First-principles data

Calculations on Cr3BP (#63) with DFT (PBEsol) yield an average DOS within approximately ±0.2 eV of the Fermi level of 1.043 states/eV per atom.
As measured, SrTe (Fm-3m) has a refractive index of 2.367 (at 656 nm). Calculations on CsCl-type SrTe with DFT (r2SCAN) yield a lowest photon energy hν with α ≥ 10 μm⁻¹ of 2.277 eV, a reflectivity at 589 nm of 28.43 %, a refractive index at 589 nm of 3.268, an imaginary refractive index (589 nm) of 0.222, a refractive index at 193 nm of 1.719 and an imaginary refractive index (193 nm) of 1.950.
Calculations on Hf2Ti4AgSb (#6) with AM05 (remark: doubtful: it includes the strain energy of another functional's geometry) yield a ΔH_f of -0.2 eV/atom.
Calculations on Ba2SrTi3O9 (Cm) (+1.5% shear strain between [001] and [100]) with DFT (r2SCAN) yield an average nearest-neighbour interatomic distance of 2.071 Å, a minimum distance from Ti to its nearest neighbors of 1.883 Å and a distance from titanium to the furthest atom in its first coordination sphere of 2.126 Å.
With revPBE0, we obtain for ZrMnRhGe (#216) a theoretical band gap of 1.6 eV.
With DFT (r2SCAN), we obtain for ordered In0.4Ga0.6As0.6Sb0.4 (#160) an atomic volume of 28 Å³ per atom.
Calculations on ScTa2Sn4 (#139) with hybrid DFT (HSE06) yield a ΔH_f of 0.1 eV/atom.
Calculations on CClN (I4mm) (at 3 GPa) with BLYP+D3 yield a theoretical band gap of 4.3 eV.
Calculations on Pt5Cu2Al7 (Cmmm) (-2.4% biaxial strain in the (001) plane) with DFT (PBEsol) yield an atomic volume of 14 Å³ per atom.
Calculations on CsFeF6 (#166) with DFT (PBEsol) yield a C33 of 34.02 GPa, a C44 of 2.87 GPa, a largest on-site spin moment of 2.302 μB, a longitudinal acoustic velocity (polycrystalline average) of 2.513 km/s, an isotropic aggregate V_S of 1.271 km/s and a Debye temperature derived from elastic moduli of 165.0 K.
With HLE16, we obtain for La2Ti2SiO9 (#12) (remark: doubtful) a reciprocal of the direction-averaged inverse hole effective mass of 3.104 m_0.
With DFT (PBEsol), we obtain for TiCu2Al (P4/mmm) a ΔH_f of -0.2 eV/atom.
With DFT (r2SCAN), we obtain for AgC2N3 (#62) (remark: doubtful) a ΔH_f of 0.3 eV/atom.
Calculations on RaSr4O5 (C2/m) with PET-MAD-S 1.6 (machine-learned potential) yield a K_0 of 82 GPa.
With DFT (r2SCAN), we obtain for TaCo2 (#227) a net spin moment of 1.0 μB/atom.
Calculations on RbHg2GaTe4 (#23) with DFT (r2SCAN) yield an atomic volume of 38 Å³ per atom.
Calculations on CdPtPd2 (P4/mmm) with DFT (r2SCAN) yield a C13 of 160.9 GPa, a C33 of 198.7 GPa, a C44 of 75.07 GPa, a Hill-averaged Poisson ratio of 0.384, a longitudinal acoustic velocity (polycrystalline average) of 4.104 km/s and an isotropic aggregate V_S of 1.781 km/s.
With PBE0, we obtain for ordered AgIn0.5Ga0.5S2 (#121) a theoretical minimum direct band gap of 2.200 eV and a median optical transition energy of 7.461 eV.
Calculations on Ba3Ta2CrO9 (#164) (-2% strain applied along the [0001] axis) with DFT (r2SCAN) yield an average transverse strain of 0.513 %.
With SevenNet-0 (machine-learned potential), we obtain for EuCuAs (#189) a ΔH_f of -0.7 eV/atom.
With DFT (PBEsol), we obtain for B2Al5As4Bi3 (R3m) (at 1 GPa) a theoretical band gap of 0.0 eV.
With GAM, we obtain for Ti3Pt4 (#139) an atomic volume of 16 Å³ per atom.
With DFT (r2SCAN), we obtain for Fe2Rh8Zn2SnPb3 (I4/mmm) (-0.8% uniaxial strain along [001]) an average DOS within approximately ±0.4 eV of the Fermi level of 0.506 states/eV per atom, a spin polarisation near the Fermi level of -43.47 %, a largest on-site spin moment of 3.417 μB, an E_strain of 0.414 meV atom⁻¹ and a uniaxial stress σ (positive in tension) of -0.787 GPa.
Calculations on Ti6C (#162) with HISS yield an average DOS within approximately ±0.2 eV of the Fermi level of 0.245 states/eV per atom, a Hill-averaged shear modulus G_H of 105.2 GPa, a VRH Young's modulus of 257.1 GPa, a C11 of 296.4 GPa, a C12 of 89.55 GPa and a C13 of 72.03 GPa.